Calculated properties

Crystal	Space group	Theory	Raman shift of the strongest line [cm-1]	Area % of the strongest Raman peak	Raman efficiency (strongest line) [×10⁻⁹ per cm per sr]	Raman efficiency summed over all modes [×10⁻⁹ per cm per sr]	Average electronic dielectric constant
ordered Ge0.25Si0.75O2	P3221	r²SCAN	455	51	69	130	2.50
Rb2O2H2SeCl4	Cmc21	r²SCAN	245	26	420	1600	3.00
SrMg3SnN4	Cm	r²SCAN	714	15	400	2700	5.68
Na3Sr3GaP4	P63mc	r²SCAN+rVV10 and r²SCAN	136	29	1000	3500	6.64